Calculated properties

titanium film strained to the in-plane lattice constant of monolayer WSe2
functional: r2SCAN+rVV10
film strain from lattice mismatch, own HCP (0001) reference (+ = tensile, − = compressive): 12.7 %

gas-phase dissociative electron attachment e⁻ + FeCp(NH2) → FeCp⁻ + NH2
functional: B2GP-PLYP-D3(BJ)//ωB97X-D3(BJ)
remark: not checked against measurements
0 K thermochemical threshold energy: 2.94 eV

bare RuAl(110), reacted H2O2 (split into 2 × OH (on Al and Ru)), coverage 1.00 per nm²
functional: r2SCAN on r2SCAN+rVV10 geometries
remark: other products may be lower
Φ_(surface+adsorbate): 3.95 eV

chlorinated monoclinic HfO2(-111) surface at a Cl coverage of 9.2 nm⁻², reaction HfI4* → Hf vacancy + HfI4(g) at a top Hf atom (originally bonded to 4 O and 3 Cl), lateral cell area of 1.31 nm²
functional: ωB97M-V//r2SCAN+rVV10
remark: not checked against measurements; includes the strain of a crowded layer; may include a rearrangement of the surface
E_des of the etch product: 1.73 eV

reaction of [In(C2H3O2)(H2O)5]²⁺ with C2H3O2⁻ in water to give [In(C2H3O2)2(H2O)4]⁺ and H2O, ligand, in any protonation state: acetate
functional: ωB97M-V/SMD//B3LYP-D4 with no outer waters
remark: this method missed its lab check; the method's mean absolute error on like measurements is 8.1 log units
log₁₀ K_bind (25 °C): 10.1
standard reaction free energy ΔG° at 25 °C: -57.4 kJ/mol

hydrogenated a-SiCN containing 39 atom % H (Si36N22C28H54 supercell), reaction Si-H + CH3OH → Si-OCH3 + H2 of one molecule with one Si-H bond, single typical site, bond length 1.5 Å, target Si coordination: 1 H, 1 N, 2 C, leaving H coordination: 1 Si
functional: PBE0-D3(BJ) on r2SCAN+rVV10 geometries
remark: the glass is a bond-switching model
theoretical zone-center band gap of the bare supercell before adding the molecule: 5.49 eV
theoretical band gap Eg of the simulation cell (Γ point, pre-reactive complex): 5.57 eV
theoretical HOMO–LUMO gap of the transition-state cell at Γ: 5.50 eV
theoretical supercell band gap at Γ in the product state: 5.52 eV

HfZrO4 (Pc), interstitial H, an ordered alloy, in its lowest form at each charge
functional: DFT (r2SCAN)
remark: not checked against measurements
ε(1+/1-) − Ev: 3.19 eV
pressure coefficient of ε(+1/-1) − EV: 4 meV/GPa
d(EC − ET)/dp, +1/-1 level: 9 meV/GPa

gas-phase ion-pair formation e⁻ + MeOCH2CH2OMe → CH3OCH2CH2O⁺ (as loosely held pieces) + CH3⁻ + e⁻, parent molecule: 1,2-dimethoxyethane
functional: PBE0-D3(BJ)//ωB97X-D3(BJ)
remark: not checked against measurements
0 K thermochemical threshold energy: 9.51 eV

amorphous InGaZnO4 of low density (4.75 g/cm³), In atom (bonded to 5 O; 3.47 Å from the defect) at an O vacancy holding one H (charge -1; as H on metal; the missing O was bonded to 3 In; nearest metals In at 2.0 Å, In at 2.6 Å, In at 2.9 Å, Zn at 3.1 Å and In at 3.6 Å)
functional: DFT (r2SCAN)
remark: such values missed their lab check, which had only other elements; a learned potential made the glass; metals trap two of the electrons, and in HSE06 such forms are almost never as stable as charge +1
¹¹⁵In NQCC (C_Q): 246 MHz
EFG asymmetry parameter η: 0.76

gaseous GeFCl3, name: trichlorofluorogermane
functional: PBE0-D3(BJ)//ωB97X-D3(BJ)
remark: not checked against measurements
adiabatic ionization potential: 11.48 eV
VEA: 0.60 eV
EA_ad: 1.96 eV
anion VDE: 3.61 eV

Si22C22O33H66 model of organosilicate glass (SiCOH) with a methyl-to-silicon ratio of 1, one CO molecule, lowest-energy interstitial site of one cell, centre 2.31 Å from the nearest pristine host atom, shortest contact with the host O···H 2.62 Å, static configuration
functional: r2SCAN+rVV10
remark: the glass is a bond-switching model
highest harmonic normal-mode frequency of the gas species with the glass network fixed: 2170 cm^-1
harmonic vibrational frequency of the guest's 2nd highest mode with the glass atoms frozen: 140 cm^-1
3rd highest harmonic eigenfrequency of the guest with the glass immobilised: 90 cm^-1
4th highest harmonic frequency from the guest-only partial Hessian: 80 cm^-1
5th highest harmonic frequency from the guest-only partial Hessian: 50 cm^-1
6th highest harmonic frequency from the guest-only partial Hessian: 40 cm^-1

amorphous Al2O3 with 7.2 OH per 100 Å² of surface, reaction [CH3S]* + Mo(CO)6 → [CH3S]Mo(CO)5* + CO at a full inhibitor layer of methanethiol (bound by MeSH + OH* → CH3S* + H2O; 4.5 per nm²), less one molecule per cell,, lateral cell area 1.11 nm², under 10 Pa of gas
functional: transition-state theory on rev-vdW-DF2//r2SCAN+rVV10
remark: not checked against measurements; an unconfirmed saddle; one patch of a glass that a learned potential made; the slab has a lower form; with estimated vibrations
activation energy for reaction out of the adsorbed state from the Arrhenius equation at 250 °C: 1.06 eV
log k (base 10, k in s⁻¹) for the surface reaction from the adsorbed state at 250 °C: 1.9
log10 of the reverse rate constant in s⁻¹ at 250 °C: 6.8
log10 of the reaction probability per surface collision at 250 °C: -10.3

Si(NH2)2(OH)-NHSiH3 + HCl reaction in water (Si–N bond breaking, silicon nitride cluster model), extra explicit H2O: 3, etchant: 1 mol/L, preassociated, mechanism: associative
functional: ωB97M-V/SMD//B3LYP-D4
remark: this method missed its lab check; the change with temperature is unreliable; probably overstates the barrier, as another protonated group would leave first; ωB97M-V's Si-N barriers are far below those from measured etch rates
Gibbs energy of activation at 80 °C taken as the largest increase from the reactants or any preceding minimum: 104.6 kJ/mol
per-bond log10 TST rate (rate in s⁻¹) for 1 M preassociated etchant at T = 80 °C: -2.6

amorphous InGaZnO_x (In/Ga/Zn molar ratio 10/1/1), O atom (neighbours Zn at 1.98 Å (which has 4 O), Zn at 1.99 Å (5 O), In at 2.13 Å (5 O), In at 2.14 Å (5 O)), defect-free, melt-quenched sample 4, broadened by 1 eV, energy scale aligned to the experimental peak of ZnO
functional: r2SCAN with half a core hole
remark: such values missed their lab check; a learned potential made the glass
O K-edge XANES onset energy at σ = 0.25 Mb: 531.43 eV
O K-edge absorption centroid position in the 528–548 eV window: 538.93 eV
location of the 1st of 4 maxima in the O K-edge absorption cross-section: 534.7 eV
energy of the 2nd of 4 peaks in the O K-edge XANES: 538.6 eV
energy of the 3rd of 4 peaks in the O K-edge XAS spectrum: 540.8 eV
O K-edge XANES peak energy (peak 4 of 4): 543.4 eV

reaction Rh(NH2)2(g) + e⁻ → Rh(NH2)⁺(g) + NH2⁻(g) + e⁻
functional: r2SCAN-D4//ωB97X-D3(BJ)
remark: not checked against measurements
0 K thermochemical threshold energy: 9.79 eV

reaction Ru(Me-amd)2* + O* → Ru(CH3NC(CH3)NCH2)(Me-amd)* + OH* on Ru(10-11), Me-amd: N,N'-dimethylacetamidinate
functional: RPBE//rev-vdW-DF2
ΔE‡ from the separately adsorbed reactants: 1.36 eV